First-principles data

vapor-phase Zr(SiH$_3$)Cl$_3$ splitting into neutral ZrCl$_3$ and SiH$_3$ fragments
functional: PBE0-D3(BJ)//ωB97X-D3(BJ)
remark: not checked against measurements
ΔE$_{diss}$(0 K): 2.32 eV

the aqueous cleavage of the Si-O bond of Si(OSi(OH)3)2F-OSi(OH)3 (a cluster model of SiO2) by HF, 3 further explicit waters, etchant at 1 mol/L, associative path
functional: r2SCAN-D4/SMD//B3LYP-D4
remark: this method missed its lab check; the change with temperature is unreliable
lg(k/s⁻¹) per bond from Eyring theory at 80 °C and c(etchant) = 1 mol/L: 4.3